DFT results

Crystal; Symmetry; System; Method; Remark; Result
oxidation of the Si–H bond in the silicon cluster model SiH(SiH3)(OH)–H by aqueous H2O2; -; 3 additional explicit water molecules, 1 M etchant, stepwise oxidation, alternative to the lowest pathway found; PBE0-D3(BJ)/SMD//B3LYP-D4; this method missed its lab check; Gibbs energy barrier at 25 °C (largest rise from the reactants or any minimum reached first) 107.9 kJ/mol
uncovered (111) face of iridium; -; band of the antisymmetric deformation of CH3 bonded to Si (6 modes per cell) at the reacting site before the step Cl* + SiMe3* → SiMe3Cl (earlier: SiMe3Cl dissociates at its bond to Cl), A_cell = 1.0 nm²; rev-vdW-DF2; such values missed their lab check in r2SCAN+rVV10; harmonic wavenumber (intensity-weighted mean) 1389 cm-1
sublimation 1/2 Ga2(C5H9O2)2(C4H9)4(s) → GaC13H27O2(g) (C5H9O2 has SMILES [O-]CC1CCCO1, C4H9 has SMILES [CH2-]C(C)C); -; molecular crystal, P-1, Z = 1 per primitive cell, hypothetical packing taken from the Al analogue; r2SCAN+rVV10//rev-vdW-DF2; the same calculation in rev-vdW-DF2 missed its lab check on differences between like compounds; "static sublimation energy (no vibrations) 160.6 kJ/mol; sublimation enthalpy at 298 K 156.3 kJ/mol"
hydroxylated α-cristobalite SiO2(101) (single silanols, 4.9 OH/nm²); -; "band of the O-H stretch of hydrogen-bonded OH bonded to Si (the lower in wavenumber of 2 such; one mode per cell) at the reacting site after the step O-Ru(C5H5)(CO)2* + H2O → O-Ru(OH)(CO)2* + CpH (earlier: RuCpEt(CO)2 binds at O-H and loses Et as C2H6), A_cell = 1.6 nm²"; r2SCAN+rVV10; the product may have lower forms; "mean length of the stretching bonds 1.017 Å; Cartesian force constant between the bond's two atoms (along the bond) 26.7 eV/Å²; hydrogen-bond length from H to O 1.50 Å"
sinoite (Si2N2O); -; substitutional vanadium impurity at the silicon site, most stable configuration of each charge state; DFT (r2SCAN); not checked against measurements; "relaxation volume (charge +1, Fermi level at the valence band top) 2.4 Å³; relaxation volume (charge +1, Fermi level at the conduction band bottom) 13.0 Å³; slope of the formation energy with tensile biaxial strain in the (001) plane (charge +1, Fermi level at the valence band top) -38 meV/%; slope of the formation energy with tensile strain under uniaxial stress along [100] (charge +1, Fermi level at the valence band top) -15 meV/%"
Si–Ge bond scission in aqueous SiH2(OH)-GeH3, a molecular model of SiGe, by H2O with the aid of NH3; -; 3 additional explicit water molecules, 1 M etchant, direct pathway without an adduct, not the lowest path found; LC-ωPBE-D3(BJ)/SMD//B3LYP-D4; "this method missed its lab check; ωB97M-V's barriers for Ge and SiGe are far above those from measured etch rates"; Gibbs energy barrier at 25 °C (largest rise from the reactants or any minimum reached first) 52.7 kJ/mol
bixbyite In2O3; -; oxygen self-interstitial adjacent to a substitutional molybdenum impurity at the indium site (O_i–Mo_In), charge 0, spin 1/2, on the In site with 6 O at a mean 2.19 Å, about C1 symmetry, nucleus: Mo with 7 O at 1.80 to 2.38 Å, part of the defect and with the most spin; r2SCAN on HSE06 geometries; not checked against measurements; quadrupole coupling eQVzz/h of ⁹⁵Mo -8.86 MHz
2H-AlN; -; hydrogen interstitial defect adjacent to a substitutional hafnium impurity at the aluminum site (H_i–Hf_Al), charge -1, C1 symmetry, local vibrational mode: the 3rd highest of 3; DFT (r2SCAN); -; "harmonic wavenumber 1284 cm-1; harmonic wavenumber (D in place of the defect's H) 945 cm-1"
ordered In0.5Al0.5P; P-4m2, No. 115; substitutional sodium impurity at the indium site (NaIn), μ_i = μ_i(pure element) for every species; hybrid DFT (HSE06); not checked against measurements; "formation energy with Fermi level in mid gap 1.93 eV; most stable charge with Fermi level in mid gap -2 e; formation energy with Fermi level at valence band top (charge 0) 2.85 eV; formation energy with Fermi level at valence band top (charge -1) 3.34 eV; formation energy with Fermi level at valence band top (charge -2) 4.20 eV"
single Ti adatom at a close-packed step of Au(100); -; -; RPBE; "the same calculation in r2SCAN+rVV10 missed its lab check on barriers; a lower site may have been missed; the adatom is metastable, as it's lower once it enters or rearranges the surface"; hopping barrier along the step's foot 0.283 eV
O2/monolayer MoSe2, freestanding; -; intact molecule, surface coverage 0.66 nm^-2; r2SCAN+rVV10; at best metastable, as a reacted form is lower in r2SCAN+rVV10; "shortest nonbonded distance from adsorbate O to surface Se 3.59 Å; largest change in O-O bond length on adsorption 0.001 Å"
Al(CH3)2 adsorbed on Al-terminated RuAl(100) precovered with 1.9 chd per nm²; -; 1.61 nm² cell, chd: 1,3-cyclohexadiene; r2SCAN+rVV10//rev-vdW-DF2; "the same calculation in rev-vdW-DF2 missed its lab check on clean surfaces; the program warned about an electronic state"; formation energy (against Al(s), CH4(g) and H2(g)) 0.50 eV
baddeleyite-type HfO2; -; fluorine interstitial defect adjacent to a substitutional sulfur impurity at the oxygen site (F_i–S_O), charge 0, spin 1/2, on the O site with 3 Hf at a mean 2.08 Å, about C1 symmetry, nucleus: O with 3 Hf at 2.11 to 2.14 Å and 1 S at 2.24 Å, 2.24 Å from the atom with the most spin; PBEsol on HSE06 geometries; this charge is never the stable one; "isotropic ¹⁷O hyperfine coupling a -68.9 MHz; axial ¹⁷O hyperfine coupling b (A∥ = a + 2b) -37.9 MHz; quadrupole coupling eQVzz/h of ¹⁷O -2.63 MHz; net spin on the atom (in its Voronoi cell) 0.236 electrons"
O-doped wurtzite Al0.75Sc0.25N with O on 6.25% of anion sites and charge-compensating vacancies on 2.08% of cation sites; -; (0001) film, +3% epitaxial strain, one Al35Sc12N45O3 SQS supercell; r2SCAN+rVV10; -; mean internal parameter u 0.4077
Re; P6_3/mmc, No. 194; free-standing (10-11) slab, 2.95 nm thick,, atomic layers: 28, termination: Re (both surfaces), as-cut outer layer spacing: 0.35 Å; DFT (r2SCAN); this method missed its lab check on elements' work functions; work function 5.00 eV
a-In-Zn-O (cation ratio In:Zn = 1:5); -; "Zn atom (bonded to 5 O; to 4 O without the defect; 3.75 Å from the defect) at interstitial H (charge -1; as H on metal; nearest metals Zn at 1.7 Å, Zn at 1.7 Å, Zn at 1.7 Å, Zn at 3.3 Å and Zn at 3.4 Å)"; DFT (r2SCAN); "such values missed their lab check; a learned potential made the glass; usually not the lowest form at this charge"; "quadrupole coupling C_Q of ⁶⁷Zn 18.9 MHz; field-gradient asymmetry η 0.86"
the gas-phase dissociative ionization e⁻ + Te(NH2)(NHtBu) → Te(NHtBu)⁺ + NH2 + 2 e⁻; -; -; ωB97M-V//ωB97X-D3(BJ); "not checked against measurements; a ground state's spin is unsure; spin-contaminated"; thermochemical threshold energy at 0 K 9.76 eV
indium gallium zinc oxide (InGaZnO4); P2/m, No. 10; substitutional lithium impurity at the zinc site adjacent to a gallium-on-zinc antisite defect (LiZn–GaZn), Ga and Zn ordered in rows, charge +1, spin 1/2, about C1 symmetry, nucleus: In with 6 O at 2.15 to 2.26 Å, 3.11 Å from the atom with the most spin; hybrid DFT (HSE06); the isotropic part lacks core polarization; "isotropic ¹¹⁵In hyperfine coupling a -15.8 MHz; axial ¹¹⁵In hyperfine coupling b (A∥ = a + 2b) -0.54 MHz"
(B, Y)-codoped w-AlN with B on 8.33% and Y on 8.33% of cation sites; -; zero pressure, single Al40B4Y4N48 SQS realization, uniform (no nucleation or domain walls) switching through the layered hexagonal structure; DFT (LDA); not checked against measurements; "switching barrier 239.4 meV per formula unit; energy of the reversed state relative to the start, with the dopants left in place -9.2 meV per formula unit"
the reaction CH3OH* → CH3O* + H* on Ru(0001) precovered with 1.3 cod per nm²; -; 1.59 nm² cell, cod: 1,5-cyclooctadiene; harmonic transition-state theory on optB88-vdW//rev-vdW-DF2; the same calculation in rev-vdW-DF2 missed its lab check on clean surfaces' barriers; "log10 of the forward rate constant in s⁻¹ (200 °C) 7.7; log10 of the forward rate constant in s⁻¹ (300 °C) 8.6; log10 of the forward rate constant in s⁻¹ (400 °C) 9.2; log10 of the backward rate constant in s⁻¹ (300 °C, per site at unit coverages) 2.6"
a bilayer of MoSSe (Se-Mo-S from the bottom) on MoSSe (S-Mo-Se from the bottom) in AbA BcB stacking; -; under a vertical pressure of 1 GPa, sites lettered from the bottom, anions in capitals; DFT (LDA); not checked against measurements; "interlayer spacing between the facing atomic planes 2.989 Å; electrostatic potential step (vacuum above minus below) -64.2 mV; interlayer shear mode of rigid layers 24.6 cm-1; interlayer breathing mode of rigid layers 38.7 cm-1; splitting of the top two valence bands at K 80 meV; mean electrostatic potential at the upper layer's atoms minus the lower's -58.8 mV"
pristine InP (110) facet; -; "surface P atom (bonded to 3 In, and to In of the adsorbate; 0.1 Å below the adsorbate-free surface's top heavy atom) beside reacted InMe3 (split into C2H6In (on In and P) and CH3 (on P)), surface concentration Γ = 0.68 nm⁻²"; PBEsol ΔSCF on r2SCAN+rVV10 geometries; "its lab check passed, but had no case like this; other products may be lower"; "core-level P 2p3/2 binding energy (from the vacuum level of the adsorbate-free surface, calibrated to one measured line) 133.60 eV; core-level P 2p3/2 binding-energy shift (relative to the substrate's own line) 0.09 eV"
(50-51) twinning boundary in the WC-type phase of TaN; -; -; LAK + Landauer transport; "the same calculation in r2SCAN missed its lab check on pure metals' clean boundaries; a lower structure may exist; sensitive to the cell, as the crystal has few channels"; "specific resistance 94.4 fΩ m²; mean electron reflection probability 73.0 %; Landauer conductance per area 0.007725 ×10¹⁵ S/m²"
rutile GeO2; -; substitutional nitrogen impurity at the oxygen site adjacent to a substitutional nitrogen impurity at the oxygen site (NO–NO), charge -1, spin 1/2, about C1 symmetry, nucleus: Ge with 5 O at 1.87 to 1.93 Å and 1 N at 1.90 Å, 1.9 Å from the atom with the most spin; PBEsol on HSE06 geometries; -; "quadrupole coupling eQVzz/h of ⁷³Ge 33.7 MHz; net spin on the atom (in its Voronoi cell) -0.003 electrons"
Pd2Si; P-62m; Fe2P-type structure, in tension along [0001], other stresses relaxed; DFT (r2SCAN); past the first instability in r2SCAN; "strain energy (at 42.5% tensile strain) 506.7 meV/atom; strain energy (at 45% tensile strain) 550.8 meV/atom; strain energy (at 47.5% tensile strain) 594.3 meV/atom; strain energy (at 50% tensile strain) 637.0 meV/atom"
bare TiC(100); -; ordered monolayer of the thiol C18H38S (R-SH → RS* + ½ H2, R = octadecyl), 4.29 molecules per nm², 2 per cell; rev-vdW-DF2; not checked against measurements; "reaction energy per molecule (from the uncoated surface and the gas, negative if favourable) -2.17 eV; reaction energy per area (from the uncoated surface and the gas, negative if favourable) -9.3 eV/nm²; work function of the uncoated surface 4.73 eV"
C; Fd-3m, No. 227; substitutional zinc atom (ZnC), uncharged, 2 unpaired e⁻; PBEsol (partly with r2SCAN force constants) + T-matrix and Boltzmann transport; "the same calculation in r2SCAN missed its lab check; leaves out scattering by the defect's spin or reorientation; rough, as its spin state depends on the k-points"; "threshold defect concentration (lowering the lattice thermal conductivity at 300 K by 10%) 3.3e+17 cm⁻³; threshold defect concentration (lowering the lattice thermal conductivity at 300 K by 50%) 8.4e+18 cm⁻³"
the product complex of the gas-phase ligand exchange InCl3 + Al(N(CH3)2)3 → In(N(CH3)2)Cl2 + Al(N(CH3)2)2Cl; -; singlet; ωB97X-D3(BJ); -; "entropy at 298 K and 1 bar relative to the separated reactants -200.0 J/(mol K); In-N distance (additional bond between the two reactants) 2.17 Å; In-N Mayer bond order (additional bond between the two reactants) 0.53; total Hirshfeld charge on the first reactant's atoms -0.20 e"
wurtzite GaN; P63mc; Ce on Ga's site, charge +1; hybrid DFT (HSE06); -; "on-site force constant of Ce (softest direction) 16.8 eV/Å²; on-site force constant of Ce (intermediate direction) 20.2 eV/Å²; on-site force constant of Ce (stiffest direction) 20.2 eV/Å²"
exchange reaction PtF6(g) + BCl3(g) → PtClF5(g) + BCl2F(g); -; -; ωB97X-D3(BJ); -; "reaction entropy at 298 K and 1 bar 26.1 J/(mol K); zero-point contribution to the reaction enthalpy 0.0 kJ/mol"
intermetallic AuSn; P6_3/mmc, No. 194; cleavage along the (0001) plane, isostructural with NiAs, split between atomic planes initially 1.40 Å apart, exposing Sn on one face and Au on the opposite face; DFT (r2SCAN); -; "traction (at a rigid opening of 0.15 Å) 6.27 GPa; traction (at a rigid opening of 0.3 Å) 9.66 GPa; traction (at a rigid opening of 0.45 Å) 11.3 GPa; traction (at a rigid opening of 0.6 Å) 11.8 GPa; traction (at a rigid opening of 0.8 Å) 11.0 GPa; traction (at a rigid opening of 1.05 Å) 9.48 GPa"
4H-SiC; P6_3mc, No. 186; silicon-site vacancy adjacent to a substitutional nitrogen impurity at the carbon site (VSi–NC), at the h site of C and the k site of Si, spin moment 1 μB in charge state 0 and 2 μB in charge state -1; DFT (r2SCAN); "may be a broken-symmetry spin state; such values missed their lab check"; "relaxation energy (charge 0, from the geometry of charge -1) 0.24 eV; Huang Rhys factor (charge 0, from the geometry of charge -1) 3.4; effective phonon energy (charge 0, along the 0/-1 configuration coordinate) 58 meV; relaxation energy (charge -1, from the geometry of charge 0) 0.24 eV; Huang Rhys factor (charge -1, from the geometry of charge 0) 3.4; effective phonon energy (charge -1, along the 0/-1 configuration coordinate) 58 meV"